Calculated properties

Compound & Space group & Method & Result \\
\hline
SrCrP$_2$O$_8$ & No. 2 & r2SCAN+U & unsigned quadrupole coupling constant (QCC) of Cr 25.0 MHz; highest zero-field quadrupole resonance frequency of the Cr nuclei 12.8 MHz \\
CrMgP$_2$O$_7$ & No. 14 & hybrid DFT (HSE06) & computed minimum direct band gap 4.13 eV \\